Simulation summary

crystal & symmetry & theory & result \\
\hline
Co2TlNaCl6 & C2/c & r2SCAN+U+rVV10 & Vzz at the Na nucleus -1.29 ×10²¹ V/m²; EFG asymmetry (Na) 0.02; abs(CQ) for Na 3.24 MHz; maximum sodium nuclear quadrupole resonance (NQR) frequency 1.62 MHz; Vzz at the Tl nucleus 6.94 ×10²¹ V/m²; EFG asymmetry (Tl) 0.50 \\
GeSi15 & P-1 & r²SCAN & Vzz at the Ge nucleus 2.13 ×10²¹ V/m²; EFG asymmetry (Ge) 0.02; abs(CQ) for Ge 10.1 MHz; maximum germanium nuclear quadrupole resonance (NQR) frequency 1.68 MHz \\
Ru4Hf3Sc & Pmmm & r²SCAN & Vzz at the Sc nucleus -0.48 ×10²¹ V/m²; EFG asymmetry (Sc) 0.24; abs(CQ) for Sc 2.56 MHz; maximum scandium nuclear quadrupole resonance (NQR) frequency 0.545 MHz \\
AgGeNbO5 & C2/c & r²SCAN & Vzz at the Nb nucleus -8.00 ×10²¹ V/m²; EFG asymmetry (Nb) 0.82; abs(CQ) for Nb 61.9 MHz; maximum niobium nuclear quadrupole resonance (NQR) frequency 9.73 MHz \\
Cu4Rh2La & I4/mmm & r²SCAN & Vzz at the Cu nucleus -5.04 ×10²¹ V/m²; EFG asymmetry (Cu) 0.89; abs(CQ) for Cu 26.8 MHz; maximum copper nuclear quadrupole resonance (NQR) frequency 15.1 MHz \\
NiBaSb2 & Cmcm & r2SCAN+rVV10 & Vzz at the Ba nucleus -1.17 ×10²¹ V/m²; EFG asymmetry (Ba) 0.95; abs(CQ) for Ba 6.70 MHz; maximum barium nuclear quadrupole resonance (NQR) frequency 3.82 MHz; Vzz at the Ni nucleus 1.33 ×10²¹ V/m²; EFG asymmetry (Ni) 0.05 \\
GaZn3Hf2 & Pmm2 & r²SCAN & Vzz at the Ga nucleus 6.15 ×10²¹ V/m²; EFG asymmetry (Ga) 0.10; abs(CQ) for Ga 25.4 MHz; maximum gallium nuclear quadrupole resonance (NQR) frequency 12.7 MHz \\
Sn2Pd2ZrSc & R3m & r²SCAN & Vzz at the Sc nucleus -0.32 ×10²¹ V/m²; EFG asymmetry (Sc) 0.00; abs(CQ) for Sc 1.71 MHz; maximum scandium nuclear quadrupole resonance (NQR) frequency 0.367 MHz; Vzz at the Zr nucleus 0.63 ×10²¹ V/m²; EFG asymmetry (Zr) 0.00 \\
BiCs3O4 & P-1 & r²SCAN & Vzz at the Bi nucleus -16.3 ×10²¹ V/m²; EFG asymmetry (Bi) 0.73; abs(CQ) for Bi 167 MHz; maximum bismuth nuclear quadrupole resonance (NQR) frequency 26.5 MHz \\
V6CuAl5 & Immm & r²SCAN & Vzz at the Cu nucleus -3.98 ×10²¹ V/m²; EFG asymmetry (Cu) 0.22; abs(CQ) for Cu 21.2 MHz; maximum copper nuclear quadrupole resonance (NQR) frequency 10.7 MHz \\
Mo2Y5C7 & Cmmm & r²SCAN & Vzz at the Mo nucleus -17.3 ×10²¹ V/m²; EFG asymmetry (Mo) 0.68; abs(CQ) for Mo 9.19 MHz; maximum molybdenum nuclear quadrupole resonance (NQR) frequency 2.57 MHz \\
Sn4Ga2Ba3 & C2/m & r²SCAN & Vzz at the Ga nucleus 1.94 ×10²¹ V/m²; EFG asymmetry (Ga) 0.14; abs(CQ) for Ga 8.00 MHz; maximum gallium nuclear quadrupole resonance (NQR) frequency 4.01 MHz \\
MnUSe3 & Cmcm & r²SCAN & Vzz at the Mn nucleus -3.29 ×10²¹ V/m²; EFG asymmetry (Mn) 0.00; abs(CQ) for Mn 26.3 MHz; maximum manganese nuclear quadrupole resonance (NQR) frequency 7.89 MHz \\
In5I4Cl & I4 & r2SCAN+rVV10 & Vzz at the I nucleus 5.77 ×10²¹ V/m²; EFG asymmetry (I) 0.70; abs(CQ) for I 95.9 MHz; maximum iodine nuclear quadrupole resonance (NQR) frequency 26.7 MHz; Vzz at the Cl nucleus 4.42 ×10²¹ V/m²; EFG asymmetry (Cl) 0.00 \\
PdTeSe & Pmn2_1 & r²SCAN & Vzz at the Te nucleus 41.7 ×10²¹ V/m²; EFG asymmetry (Te) 0.38; Vzz at the Se nucleus 27.1 ×10²¹ V/m²; EFG asymmetry (Se) 0.36 \\
YKCs2Br6 & P2_1/c & r2SCAN+rVV10 & Vzz at the Cs nucleus 2.52 ×10²¹ V/m²; EFG asymmetry (Cs) 0.89; abs(CQ) for Cs 0.209 MHz; maximum cesium nuclear quadrupole resonance (NQR) frequency 0.041 MHz; Vzz at the K nucleus -0.30 ×10²¹ V/m²; EFG asymmetry (K) 0.57 \\
Pd3CuAu12 & P4/mmm & r²SCAN & Vzz at the Cu nucleus -0.02 ×10²¹ V/m² \\
BaLaI5 & P21/m & r2SCAN+rVV10 & Vzz at the Ba nucleus 3.38 ×10²¹ V/m²; EFG asymmetry (Ba) 0.83; abs(CQ) for Ba 19.3 MHz; maximum barium nuclear quadrupole resonance (NQR) frequency 10.7 MHz; Vzz at the La nucleus 4.37 ×10²¹ V/m²; EFG asymmetry (La) 0.42 \\
FrTl5I6 & C2/m & r2SCAN+rVV10 & Vzz at the Fr nucleus -4.57 ×10²¹ V/m²; EFG asymmetry (Fr) 0.13 \\
Ga2Zn2MgCa & P-3m1 & r²SCAN & Vzz at the Ca nucleus -0.06 ×10²¹ V/m²; EFG asymmetry (Ca) 0.00; abs(CQ) for Ca 0.062 MHz; maximum calcium nuclear quadrupole resonance (NQR) frequency 0.013 MHz; Vzz at the Mg nucleus 0.14 ×10²¹ V/m²; EFG asymmetry (Mg) 0.00 \\
Ga2CaTe4 & I-4 & r2SCAN+rVV10 & Vzz at the Ca nucleus 1.84 ×10²¹ V/m²; EFG asymmetry (Ca) 0.00; abs(CQ) for Ca 1.81 MHz; maximum calcium nuclear quadrupole resonance (NQR) frequency 0.388 MHz; Vzz at the Te nucleus -29.9 ×10²¹ V/m²; EFG asymmetry (Te) 0.72 \\
RhTiSi2 & Pnma & r²SCAN & Vzz at the Ti nucleus 0.47 ×10²¹ V/m²; EFG asymmetry (Ti) 0.83; abs(CQ) for Ti 2.81 MHz; maximum titanium nuclear quadrupole resonance (NQR) frequency 0.558 MHz; Vzz at the Rh nucleus 0.57 ×10²¹ V/m²; EFG asymmetry (Rh) 0.09 \\
RhCo8Se8 & Fm-3m & r²SCAN & Vzz at the Co nucleus 3.17 ×10²¹ V/m²; EFG asymmetry (Co) 0.41; abs(CQ) for Co 32.2 MHz; maximum cobalt nuclear quadrupole resonance (NQR) frequency 6.78 MHz; Vzz at the Rh nucleus -0.65 ×10²¹ V/m²; EFG asymmetry (Rh) 0.34 \\
pyrochlore Tc2Dy2O7 & - & r²SCAN & Vzz at the Tc nucleus 8.53 ×10²¹ V/m²; EFG asymmetry (Tc) 0.06; abs(CQ) for Tc 26.6 MHz; maximum technetium nuclear quadrupole resonance (NQR) frequency 4.44 MHz \\